Simulation summary

transition-state theory on rev-vdW-DF2//r2SCAN+rVV10 gives MoCl5 adsorbed on a full inhibitor layer of (dimethylamino)trimethylsilane (bound by SiMe3(NMe2) → SiC5H14N* + ½ H2; 1.9 per nm²) on Cu (110), bare (1.08 nm² cell, gas at 10 Pa) (remark: not checked against measurements; the inhibitors move aside, over an unknown barrier; with estimated vibrations) a log10 of the fractional coverage of physisorbed or chemisorbed intact molecules in equilibrium with the gas at 400 °C, not counting reactions of 0.0.

rev-vdW-DF2//r2SCAN+rVV10 gives the reaction [C4H3S]* + Mo(CO)6 → [C4H3S]Mo(CO)5* + CO at a full inhibitor layer of thiophene (bound by thiophene → C4H3S* + ½ H2; 3.9 per nm²), less one molecule per cell, on bare TiN(100) surface (1.78 nm² cell) (remark: not checked against measurements; from a constrained structure, not a true saddle) a transition-state energy relative to the separated reactants of 1.10 eV and an activation energy Ea referenced to the adsorbed state of 1.87 eV.

transition-state theory on r2SCAN+rVV10 predicts that the reaction Ru(EtCp)2 → C14H17Ru* + H* (by C-H scission; Ru(EtCp)2 = bis(ethylcyclopentadienyl)ruthenium) at a full inhibitor layer of aniline (bound by aniline → C6H6N* + ½ H2; 2.7 per nm²) on W (110), bare (1.48 nm² cell, gas at 10 Pa) (remark: not checked against measurements; the inhibitors move aside, over an unknown barrier; with estimated vibrations) has an Ea(from adsorbed state, 250 °C) in the Arrhenius rate law of 1.09 eV, a log10 A (s⁻¹), reaction from the adsorbed state, 250 °C of 12.6, a decadic logarithm of the rate coefficient in s⁻¹ for reaction out of the adsorbed state at 250 °C of 2.1, a log10 of the reverse rate constant in s⁻¹ at 250 °C of 3.4 and a log10 of the reaction probability at 250 °C of -7.3.

rev-vdW-DF2//r2SCAN+rVV10 gives the reaction O-H* + HfCpCl3 → O-HfCl3* + CpH (HfCpCl3 = trichloro(cyclopentadienyl)hafnium) at a full inhibitor layer of butanethiol (bound by BuSH + OH* → C4H9S* + H2O; 3.3 per nm²) on amorphous HfO2 with 6.7 OH per nm² (1.19 nm² cell) (remark: not checked against measurements; an unconfirmed saddle; one patch of a glass that a learned potential made) a transition-state energy relative to the separated reactants of 0.95 eV, an activation energy Ea referenced to the adsorbed state of 2.09 eV and a shift of the transition-state energy by the inhibitor, inhibited less uninhibited surface, each at its best site of 1.86 eV.